We ran DFT (PBEsol) on the band of the symmetric N-H stretch of NH2 bonded to Hf (one mode per cell) at the reacting site before the step N-Hf(NH2)(NMe2)2* + NH3 → N-Hf(NH2)2(NMe2)* + HNMe2 (earlier: Hf(NMe2)4 binds at N-H and loses NMe2 as HNMe2, then NH3 replaces the grafted group's NMe2 with NH2, releasing HNMe2) on NH$_2$/NH-terminated β-Si$_3$N$_4$(0001) (6.0 NH$_2$ nm⁻², 6.0 NH nm⁻²) (simulation cell of 1.5 nm²) (remark: not checked against measurements; rough, from few k-points) and found that its sum of the two in-plane components of the infrared intensity per cell is 4.8 km/mol.
We ran r2SCAN+rVV10 on the band of the Hf-Cl stretch of Cl bonded to Hf (the higher in wavenumber of 2 such; one mode per cell) at the reacting site after the step O-HfCl3* + N2H4 → O-HfCl2(NHNH2)* + HCl (earlier: HfCl4 binds at O-H and loses Cl as HCl) on low-cristobalite SiO$_2$(101) (single-silanol coverage: 4.9 nm⁻²) (simulation cell of 1.6 nm²) (remark: not checked against measurements; the product may have lower forms; less sure, as it couples to atoms that were held) and found that its out-of-plane IR intensity per cell is 23 km/mol.
We ran r2SCAN+rVV10 on the band of the C-O stretch of O bonded to C and Ru (mixed with the C-C stretch of CH bonded to two C and Ru; the lower in wavenumber of 2 such; one mode per cell) at the reacting site after the step Cu(acac)2 → Cu(acac)* + acac* on bare (0001)-oriented Ru (simulation cell of 1.0 nm²) (remark: not checked against measurements; the product may have lower forms) and found that its out-of-plane IR intensity per cell is 2.6 km/mol.
We ran r2SCAN+rVV10 on the band of the Si-H stretch of SiH bonded to Ge and two Si (one mode per cell) at the reacting site after the step SiHCl3(g) → SiCl3* + H* (at the two atoms of one dimer (bare Si and bare Ge)) on bare Si(001) slab with the (2×1) reconstruction (simulation cell of 2.4 nm²) (remark: not checked against measurements; the product may have lower forms) and found that its out-of-plane IR intensity per cell is 7.9 km/mol.
When the band of the symmetric stretch of H bonded to Hf and Si (mixed with the antisymmetric stretch of H bonded to Hf and Si; 2 modes per cell) at the reacting site after the step O-H* + SiH3(NSi2H6) → O-SiH3* + disilazane on hydroxyl-terminated monoclinic HfO$_2$(-111) with 2.3 terminal and 2.3 bridged OH per nm² (simulation cell of 1.3 nm²) is calculated with r2SCAN+rVV10 (remark: not checked against measurements; the product may have lower forms), the out-of-plane IR intensity per cell is 100 km/mol.
We ran rev-vdW-DF2 on the band of the Mo-O stretch of O bonded to C and three Mo (mixed with the skeletal bend at Mo bonded to 10 Mo and O; the lower in wavenumber of 2 such; one mode per cell) at the reacting site before the step OMe* → H2C=O* + H* (earlier: OMe is adsorbed alone) on bare (110)-oriented Mo (simulation cell of 1.1 nm²) (remark: not checked against measurements) and found that its out-of-plane IR intensity per cell is 0.1 km/mol.